DFT results

| Compound | Symmetry | Case | Theory | Result |
|---|---|---|---|---|
| NiSi (nickel monosilicide) | - | (001) thin film, around 14 angstroms thick, outermost nickel swapped out for cobalt | PBEsol | ⟨dNN⟩ 2.251 angstrom; distance between the outermost atomic planes 12.16 angstrom; distance from a substituted site to the nearest host atom in the film 2.211 angstrom |
| ordered Sb2Se1.5Te0.75S0.75 | - | ultrathin sheet | LDA | ⟨dNN⟩ 2.664 angstrom; distance between the outermost atomic planes 10.88 angstrom; a-axis lattice constant 3.978 angstrom; b-axis length 11.16 angstrom; average nearest-neighbor distance around Te (CN = 2) 2.907 angstrom; average nearest-neighbor distance around S (CN = 2) 2.620 angstrom |
| Zn3STe2 | P3m1 | (11-20) slab, 6.2 Å thin film | PBEsol | ⟨dNN⟩ 2.433 angstrom; film thickness t from the outermost nuclear positions 4.717 angstrom; shortest nearest-neighbor distance 2.255 angstrom |
| NbAs2 (niobium diarsenide) | C2/m | (100) slab, 16.3 Å thin film | PBEsol | ⟨dNN⟩ 2.605 angstrom; film thickness t from the outermost nuclear positions 14.54 angstrom; shortest nearest-neighbor distance 2.472 angstrom |
| ordered FeSe0.5Te0.5 | Pmmn | (100) slab, 3.9 Å thin film | PBEsol | ⟨dNN⟩ 2.390 angstrom; film thickness t from the outermost nuclear positions 2.892 angstrom; shortest nearest-neighbor distance 2.321 angstrom |
| MnNiAgGa | P4mm | (110) surface, 4.0 Å film | PBE | ⟨dNN⟩ 2.530 angstrom; film thickness t from the outermost nuclear positions 2.722 angstrom; shortest nearest-neighbor distance 2.389 angstrom |
| ZnPtAs2 | R3m | (11-20) slab, 6.1 Å thin film | PBE | ⟨dNN⟩ 2.436 angstrom; film thickness t from the outermost nuclear positions 4.960 angstrom; shortest nearest-neighbor distance 2.384 angstrom |
| In2Al3As5 | R3m | (11-20) surface, 6.2 Å film | PBEsol | ⟨dNN⟩ 2.500 angstrom; film thickness t from the outermost nuclear positions 4.892 angstrom; shortest nearest-neighbor distance 2.428 angstrom |
| clinoenstatite-type magnesium metagermanate | - | (001) slab, 5.1 Å thin film | PBE | ⟨dNN⟩ 1.813 angstrom; film thickness t from the outermost nuclear positions 4.455 angstrom; shortest nearest-neighbor distance 1.713 angstrom |
| AuCuSn2 | - | (010) film, about 11 Å thick ({0001} on the underlying hexagonal axes), with Pb for the outermost Sn | PBE | ⟨dNN⟩ 2.684 angstrom; distance between the outermost atomic planes 10.79 angstrom; distance from a substituted site to the nearest host atom in the film 2.838 angstrom |
| trigonal Te | P3221 | (10-11) surface, 8.4 Å film | PBEsol | ⟨dNN⟩ 2.856 angstrom; film thickness t from the outermost nuclear positions 6.820 angstrom; shortest nearest-neighbor distance 2.718 angstrom |
| ordered Hg0.5Zn0.5Te | R3m | (11-20) slab, 11.3 Å thin film | PBE | ⟨dNN⟩ 2.700 angstrom; film thickness t from the outermost nuclear positions 9.786 angstrom; shortest nearest-neighbor distance 2.627 angstrom |
| ReSSe | P-3m1 | ultrathin sheet, number of layers: 3 | PBE+D3(BJ) | ⟨dNN⟩ 2.436 angstrom; distance between the outermost atomic planes 16.10 angstrom; mean interlayer distance 6.349 angstrom |
| rock-salt hafnium(III) nitride | - | (001) slab, 9.1 Å thin film | PBE | ⟨dNN⟩ 2.196 angstrom; film thickness t from the outermost nuclear positions 6.892 angstrom; shortest nearest-neighbor distance 2.121 angstrom |
| CdO | Fm-3m | (001) surface, 14.1 Å film | PBEsol | ⟨dNN⟩ 2.349 angstrom; film thickness t from the outermost nuclear positions 11.78 angstrom; shortest nearest-neighbor distance 2.340 angstrom |
| KNi2Se2 | I4/mmm | (100) slab, 7.8 Å thin film | PBEsol | ⟨dNN⟩ 2.499 angstrom; film thickness t from the outermost nuclear positions 6.243 angstrom; shortest nearest-neighbor distance 2.233 angstrom |